Computed values

An O atom (neighbours Ga at 1.85 Å (which has 5 O), Ga at 1.87 Å (4 O), In at 2.19 Å (5 O)) in low-density a-InGaZnO4 model with ρ = 5.53 g·cm⁻³ (defect-free, quenched sample 5, 1 eV broadening, energy scale calibrated to ZnO's measured peak) was studied in r2SCAN with a full core hole (remark: not checked against measurements; a learned potential made the glass), where its cross section at the 1st of 4 maxima in the O K-edge NEXAFS spectrum equals 0.94 Mb, its O K-edge XANES peak height (absolute cross section, 2nd of 4 peaks) equals 1.05 Mb, its peak absorption cross section σ_peak at the oxygen K edge (3rd peak out of 4) equals 0.58 Mb and its O K-edge absorption cross section at the 4th of 4 peaks equals 0.50 Mb.